DFT results

CaPdRuGe2 (I-4m2), neutral Ca vacancy, 25-atom cell, from the pure elements
functional: r²SCAN+SOC
remark: doubtful: it includes the strain energy of another functional's geometry
formation energy: 3.28 eV

AgCuTl$_2$Cl$_6$ (I4/mmm), neutral Tl-on-Cl antisite defect (site 1 of 2), cell size N$_{atoms}$ = 30
functional: DFT (r2SCAN)
density of states within about 0.4 eV of the Fermi level: 0.278 states/eV per atom

Hf2Mn3Ge (P63/mmc)
functional: hybrid DFT (HSE06)
net magnetic moment: 1.25 μB/atom

Ta2O5 (Cmmm), Se substituting for O (site 3 of 3), 5% Se
functional: mBJ
computed widest gap near the Fermi level: 2.619 eV
computed gap between filled and empty levels: 2.619 eV
expt.: undoped Ta2O5 (phase not stated): band gap 4.2 eV (300 K)

Hf$_3$FePt$_{12}$ (P4/mmm)
functional: rMS-RPBEl
density of states within about 0.4 eV of the Fermi level: 0.438 states/eV per atom
spin polarisation near the Fermi level: -22.66 %
largest spin moment on one atom: 3.590 μB

Y$_7$Pt$_2$Se$_2$(010) surface (Imm2), thickness t = 22.6 Å
functional: hybrid DFT (HSE06)
remark: doubtful: it includes the strain energy of another functional's geometry
surface energy: 1.48 J/m2

MgScPt4Si2 (Amm2), neutral Mg-on-Si antisite (9-fold site), 24-atom cell
functional: TM
density of states within about 0.4 eV of the Fermi level: 0.331 states/eV per atom

demicheleite-(Cl) (BiSCl)
functional: r²SCAN+D4
hole mass (harmonic mean over directions): 0.814 m_e

paramontroseite VO$_2$, Ca atom occupying a vanadium lattice site, 1 in every 8 substituted
functional: vdW-DF-cx
remark: doubtful: it includes the strain energy of another functional's geometry
substitution energy: -0.42 eV

ZnTiNb2O8 (P2), neutral O vacancy (site 2 of 4), 24-atom cell, from the pure elements
functional: r²SCAN+D3(BJ)-ATM
formation energy: 5.73 eV

Sc$_4$PdAg$_3$ (P4/mmm), neutral Ag-on-Sc antisite defect (8-fold site), 32-atom supercell, referenced to the pure elements
functional: hybrid DFT (HSE06)
remark: doubtful: it includes the strain energy of another functional's geometry
formation energy: 0.75 eV

Ti$_2$Pt$_3$Se$_{10}$ (C2/m), two-dimensional structure, 1 ML
functional: HSE12
computed band gap: 1.05 eV

monoclinic wolframite-type CuWO$_4$(001) surface (P2/c), thickness t = 10.0 Å
functional: DFT-PBEsol
remark: not the ground state
electron affinity: 7.08 eV

Ba3Au3In6SiGe2 (Fmm2)
functional: SOGGA
remark: doubtful: it includes the strain energy of another functional's geometry
energy of mixing from BaAuIn2Ge and BaAuIn2Si in the I4mm structure: -0.297 meV/atom

CdHg4Te5 (I-4)
functional: hybrid DFT (HSE06)
formation energy: -0.34 eV/atom

Sc3Ru2Ir (P-3m1), (10-10) surface, 11.7 Å film
functional: r²SCAN+SOC
work function: 3.73 eV

Zn$_6$S$_3$SeTe$_2$ (Cm), neutral missing Zn atom (site 3 of 6), cell size N$_{atoms}$ = 24
functional: DFT (r2SCAN)
mean outward shift of the defect site's first shell of neighbours: -0.056 Å
largest shift of a host atom: 0.311 Å

Sn$_3$Ge$_2$S$_5$Se$_5$ (Cm)
functional: r²SCAN+D3(BJ)
lattice constant a: 22.40 Å
lattice constant b: 3.654 Å
lattice constant c: 8.803 Å
density: 5.007 g/cm³
mean distance to the nearest neighbour: 2.534 Å
β of the conventional cell: 103.5 °

cubic BAs (F-43m)
functional: r²SCANh
median energy of the optical transitions: 6.490 eV

Y$_2$ZnSn(010) surface (P2$_1$/m), thickness t = 8.4 Å
functional: DFT (r2SCAN)
density of states within about 0.2 eV of the Fermi level: 0.859 states/eV per atom

NaSr$_2$InBr$_6$ (R3), neutral missing Br atom (site 2 of 2), 30-atom supercell, referenced to the pure elements
functional: DFT (r2SCAN)
formation energy: 3.91 eV

Ga$_5$PAs$_4$(100) surface (Imm2), thickness t = 6.0 Å
functional: HSE06@PBE
computed smallest direct gap: 1.146 eV
expt.: GaP0.2As0.8 (alloy, F-43m): band gap 1.67 eV (polycrystal, 1e+17 carriers per cm³, 300 K, direct, electroreflectance)

AuCuIn$_2$Te$_4$ (I$\bar{4}$2m), Tl atom occupying an In lattice site, 1 in every 8 substituted
functional: PBEsol+U
computed gap between filled and empty levels: 0.000 eV

AlB2P2As (I-4m2), (100) surface, 6.9 Å film
functional: PET-OMAD-S+D3(BJ) (machine-learned potential)
surface energy: 1.61 J/m2

Ti6ZnTe2 (P-62m)
functional: v2-sregTM
density of states within about 0.2 eV of the Fermi level: 0.758 states/eV per atom

beta-MoB$_2$, Co atom occupying a Mo lattice site, 1 in every 8 substituted
functional: DFT (r2SCAN)
density of states within about 0.4 eV of the Fermi level: 0.304 states/eV per atom
spin polarisation near the Fermi level: -3.65 %
net spin moment of the cell: 2.509 μB
largest spin moment on one atom: 1.709 μB

HPN$_2$ (P2$_1$2$_1$2$_1$)
functional: mBEEF
computed widest gap near the Fermi level: 5.670 eV
computed gap between filled and empty levels: 5.670 eV

C14 CeOs$_2$(10$\bar{1}$0) surface, thickness t = 9.2 Å
functional: DFT (r2SCAN)
density of states within about 0.2 eV of the Fermi level: 1.929 states/eV per atom

Mg$_4$Co(001) surface (C2/c), thickness t = 11.7 Å
functional: DFT (r2SCAN)
remark: doubtful: it includes the strain energy of another functional's geometry
surface energy: 0.96 J/m2

LiCl(10$\bar{1}$0) surface (P6$_3$/mmc), thickness t = 12.3 Å
functional: DFT-PBEsol
ionization energy: 7.52 eV

PtSSe, Br atom occupying a Se lattice site in a sheet, 1 in every 12 substituted
functional: DFT-PBEsol
remark: doubtful
work function: 4.95 eV

Zr5Te4 (I4/m), Cd substituting for Zr (12-fold site), 1 in 15
functional: optPBE-vdW
density of states within about 0.4 eV of the Fermi level: 0.605 states/eV per atom